DFT results

crystal; symmetry; system; theory; density of states within about 0.4 eV of the Fermi level [states/eV per atom]
ordered Sc4.5In1.5N; No. 164; Zn-for-In substitution (site 2 of 2), 1 in 6; GGA-PBEsol; 0.749
Ta2Mo3; No. 166; neutral Mo vacancy (next to 4 Mo and 4 Ta), 35-atom cell; WC; 0.635
ScTiO; No. 129; -; HSE; 0.560
Zr2MoAu; No. 123; neutral Mo-on-Zr antisite defect, 32-atom cell; v2-sregTM; 0.804